{"formula": "ScGaTi2Sn2Nb2O16", "sg": "P2", "xc": "r2SCAN meta-GGA", "shear modulus [GPa]": 78, "modulus of elasticity in tension [GPa]": 206}
{"formula": "BeO", "sg": "P6_3mc", "lab value": "BeO (wurtzite, P63mc): thermal conductivity 250 W/(m K) (ceramic)", "xc": "Boltzmann equation in r2SCAN", "ratio of coherence conductivity κ_c to total lattice thermal conductivity κ_L at 300 K (BTE with the r2SCAN functional) [%]": 0.17, "κ_L,max/κ_L,min at 300 K (r2SCAN, BTE)": 1.32, "lattice contribution to the thermal conductivity along the least conducting axis at 300 K, calculated by solving the BTE with the r²SCAN functional [W/(m K)]": 257.29, "average relative linewidth ⟨Γ/ω⟩ at 300 K from the r2SCAN phonon Boltzmann equation [%]": 0.18, "κ_l,avg at T = 300 K (r²SCAN) [W/(m K)]": 312.3}
{"formula": "Ge2AsTe2", "sg": "R3m", "xc": "HSE06 with spin-orbit coupling", "CBM spin splitting (HSE06) [meV]": 14, "linear-in-k spin-splitting parameter of the conduction band edge from HSE06 [eV Å]": 0.73, "HSE06 Rashba fraction of the CBM spin texture [%]": 60, "uniaxial spin fraction at the CB edge (HSE06) [%]": 85, "HSE06-calculated overall uniaxial share of spin polarisation at the conduction band edge [%]": 47, "HSE06 VBM valley splitting [meV]": 0.000}
{"formula": "Li5SrMgBi2Sb", "sg": "R3m", "case": "temperature: 600, bands: hse06, carriers: electrons, doping: 19", "xc": "r2SCAN's bands fitted to HSE06's (with spin-orbit coupling)", "E_g used (HSE06+SOC) [eV]": 0.61}